SrLiP (P-6m2) was studied in DFT-HSE06, where its heat of formation equals -1.0 eV atom⁻¹.
Within PBEsol+SOC, Co2FePd3Pt2 (No. 107) (1/1 SL) is found to have a density of states within about 0.4 eV of the Fermi energy of 0.994 states/eV per atom, a highest spin magnetic moment among all atomic sites of 2.938 μB and a maximum absolute local orbital moment of 0.091 μB.
Co6MnPt (No. 25) was studied in MACE-MPA-0 (machine-learned potential), where its volume equals 12 Å3/atom.
HfTaCr4 (F-43m) was studied in MACE-MPA-0 (machine-learned potential), where its volume equals 15 Å3/atom.
L12 AgPt3 (No. 221) was studied in DFT-r2SCAN, where its density of states within about 0.4 eV of the Fermi energy equals 0.823 states/eV per atom.
A sheet of InSb2Se was studied in DFT (LDA), where its density of states within about 0.2 eV of the Fermi energy equals 0.600 states/eV per atom.
CoSSe (No. 31) was studied in PBEsol+DMFT, where its computed Eg equals 0.0 eV.
Within SCAN, La2Rh4Si4ON (P4/mmm) (1 + 1 superlattice) is found to have a density of states within about 0.4 eV of the Fermi energy of 0.358 states/eV per atom.
Rb2K2ZnCdPbSn (Cm) (1 + 1 superlattice) was studied in DFT-HSE06, where its computed Eg equals 0.5 eV.
Within DFT-r2SCAN, Ba3Ca3S5 (No. 8) (1/1 SL) is found to have a computed Eg of 0.0 eV.
Within MGGAC, ClH2I3Lu2 (No. 156) is found to have a hole conductivity effective mass (directional harmonic mean) of 1.147 m_0.
Within DFT-PBEsol, GeNi2Zn2 (No. 164) is found to have a volume of 13 Å3/atom.
Within DFT-r2SCAN, AsHfTi (No. 139) (1/1 SL) is found to have a crystallographic density Dx of 9.335 g/cm3, a mean NN distance of 2.626 angstrom, a cell parameter a of 3.866 angstrom, a lattice parameter c of 14.34 angstrom, a mean nearest-neighbour (NN) distance of titanium for a coordination number of 5 of 2.732 angstrom and a mean nearest-neighbour (NN) distance of hafnium for a coordination number of 5 of 2.753 angstrom.
Within DFT-HSE06, Au3InPd (No. 156) (remark: doubtful: it includes the strain energy of another functional's geometry) is found to have a heat of formation of -0.1 eV atom⁻¹.
AuSrZn (No. 62) was studied in DFT-PBEsol, where its density of states within about 0.4 eV of the Fermi energy equals 0.569 states/eV per atom.
Within PET-OMAD-S (machine-learned potential), AgAuIn6La2 (No. 99) (1/1 SL) is found to have a GH of 17.84 GPa, a Young's modulus (Voigt–Reuss–Hill average) of 48.89 GPa, a Poisson's ratio from the Hill-averaged bulk and shear moduli of 0.370, a speed of sound (longitudinal, polycrystalline) of 3.198 km s⁻¹, a speed of sound (shear waves, polycrystal) of 1.452 km s⁻¹ and a θD from elastic constants of 166.8 K.
Within DFT-r2SCAN, V2Fe (I4/mmm) (remark: doubtful) is found to have a magnetization M of 0.1 μB/atom.
As5P5Sb2 (No. 6) (1/1 SL) was studied in DFT-PBEsol, where its crystallographic density Dx equals 5.154 g/cm3, its mean NN distance equals 2.417 angstrom, its cell parameter a equals 5.604 angstrom, its b-axis length equals 3.742 angstrom, its lattice parameter c equals 11.90 angstrom and its β (conventional cell) equals 94.02 deg.
Within DFT-r2SCAN, ordered Hf0.5Zr0.5Nb (No. 35) is found to have a cell parameter a of 3.359 angstrom, a b-axis length of 5.041 angstrom, a lattice parameter c of 9.594 angstrom, a crystallographic density Dx of 9.314 g/cm3, a mean NN distance of 2.796 angstrom and a mean nearest-neighbour (NN) distance of zirconium for a coordination number of 14 of 3.252 angstrom.
FeNi2V (No. 123) was studied in PBEsol+DMFT, where its long-time d-shell moment in the paramagnet (maximum over sites) equals 0.617 μB, its maximum short-time (τ = 0) d-shell moment equals 1.881 μB and its quasiparticle mass renormalization equals 1.669.
Within r²SCAN+SOC, PtSi2Ti (No. 63) is found to have a density of states within about 0.4 eV of the Fermi energy of 0.317 states/eV per atom.
A free-standing 2D crystal of ordered In0.5Ga0.5Se (bilayer, 180° twist, Se on top of Se) was studied in r²SCAN+D3(BJ) (remark: doubtful), where its CBM depth below vacuum equals 4.1 eV.
In4HgSeTeS (P2/m) (1 + 1 superlattice) was studied in BEEF-vdW, where its density of states within about 0.4 eV of the Fermi energy equals 0.349 states/eV per atom.
Within DFT-HSE06, Hf4N2TiZr (No. 65) (2/2 SL) is found to have a heat of formation of -0.9 eV atom⁻¹.